Calculated properties

Formula; Symmetry; System; Functional; Remark; Result
(101) face of alpha-cristobalite SiO2 carrying 4.9 hydroxyls per square nanometre as single silanols; -; "N atom (in C16H36MgN4; bonded to 2 C and Mg; one of 2 alike) of reacted bis(N,N'-diisopropylacetamidinato)magnesium (turned into C16H36MgN4 (with H2 from the slab, on O)), adsorption density 0.61 nm⁻²"; PBEsol ΔSCF on r2SCAN+rVV10 geometries; "its lab check passed, but had no case like this; other products may be lower"; N 1s XPS binding energy referred to the vacuum level of the surface before adsorption and calibrated to a single measured peak 404.20 eV
Cl⁻ + Si channel in DEA to gaseous SiCl; -; -; ωB97M-V//ωB97X-D3(BJ); not checked against measurements; thermochemical threshold Eth(0 K) 0.88 eV
C (carbon); Fd-3m; fluorine at an interstitial site (F_{i}), net charge +1 per defect, number density 1 x 10^20/cm^3, scattering by free charge carriers excluded; HSE06 (partly with r2SCAN force constants) + T-matrix and Boltzmann transport; "the same calculation in r2SCAN missed its lab check on dopants that give free carriers; from a small supercell, whose images affect the defect strongly; rough, as an atom is too loosely held to be harmonic"; κ_lat at room temperature with defect-induced IFC changes alone (defect mass set to zero) 979 W/m-K
zinc-blende SiGe; -; vacant silicon site complexed with substitutional carbon on the silicon site (Va_{Si}–C_{Si}), an ordered alloy, charge -1, spin 1/2, about Cs symmetry, nucleus: Ge with 3 Si at 2.42 to 2.45 Å, 3.38 Å from the atom with the most spin; PBEsol on HSE06 geometries; "the ground state is unsure; may be spin-contaminated; rough, as it's sensitive to the k-mesh; the isotropic part lacks core polarization"; "isotropic hyperfine coupling A_iso of the ⁷³Ge nucleus -10.2 MHz; ⁷³Ge dipolar hyperfine constant T (A∥ = a_iso + 2T) -0.11 MHz"
gaseous WCpH; -; name: (cyclopentadienyl)hydridotungsten; r2SCAN-D4//ωB97X-D3(BJ); the singlet is spin-contaminated, so the true gap is probably about twice this; triplet-to-singlet electronic energy change 0.10 eV
NiSi(010) (clean surface, Pnma indexing, b = shortest axis); -; "F atom (in C2F3O; bonded to C; one of 3 alike) of reacted CF3COOH (split into OH (on Si) and C2F3O (on Ni and Si)), adsorption density 0.89 nm⁻²"; r2SCAN on r2SCAN+rVV10 geometries; "the thin slab distorts; the surface is metastable, as it has a lower form; other products may be lower"; "net Bader charge of the fluorine atom in the ground state -0.67 e; Bader charge of F with the core hole (hole charge included) 0.05 e; core-hole-induced increase in the adsorbate's Bader electron count (overestimates CT) 0.51; CLS_max − CLS_min for F 1s over like atoms (initial state) 0.24 eV"
alpha-gallium mononitride; -; interstitial nitrogen complexed with substitutional boron on the gallium site (N_{i}–B_{Ga}), charge 0, spin 1/2, about Cs symmetry, nucleus: Ga with 4 N at 1.94 to 1.97 Å, 4.28 Å from the atom with the most spin, mean of 2 alike; DD-PBE0 on HSE06 geometries; the isotropic part lacks core polarization; "isotropic hf interaction constant a of ⁶⁹Ga 14.9 MHz; ⁶⁹Ga anisotropic hyperfine parameter b (A∥ = a + 2b) 1.59 MHz"
cubic Sc2O3; Ia-3; F on O's site, in its lowest form at each charge; r2SCAN; "the supercell may bias an open shell's anisotropy; not checked against measurements"; "(dE_f/dε_∥)_min over orientations, (001) biaxial strain, tension positive, q = 0 -54 meV/%; maximum dE_f/dε over defect orientations for biaxial tensile strain in the (001) plane, charge state 0 -39 meV/%; strain derivative of the defect formation energy for uniaxial stress along [110] (tensile strain positive), charge state 0, minimum over defect orientations -26 meV/%; maximum ∂E_form/∂ε over orientations, uniaxial tension along [110] with lateral relaxation, charge state 0 -7 meV/%"